First-principles data

Crystal; Symmetry; System; Functional; Mean atomic volume [A^3/atom]
Cd2PI; P3m1; ε_[11-20] = +3%, uniaxial; GGA-PBEsol; 31.2